Simulation summary

antiparallel bilayer of ZrS2 on H-MoTe2 sliding from AbA BaC to AbA CbA stacking, stacking written from the bottom layer up, anion sites capitalized, lattice mismatch fully accommodated by strain by r²SCAN+rVV10 (remark: not checked against measurements; rough, as the gap is nearly or fully closed) -> peak interlayer shear stress (out of AbA CbA stacking) 436 MPa
Cu(110) + 5.6 O/nm² (adsorbed on the bare surface), reaction O(g) → O(surface), A = 0.72 nm² per surface cell by rev-vdW-DF2//r²SCAN+rVV10 (remark: r2SCAN+rVV10 missed its lab check; a rebuilt layer, which a real surface needn't reach) -> mean reaction energy (from zero up to this coverage) -5.04 eV